formula  space group  theory  remark  energy of mixing from IrB2 and PtB2 in the Pmmn structure [meV/atom]
IrPt3B8  Fmm2  PBEsol  doubtful: the cell and its end members may not have kept one structure  14.19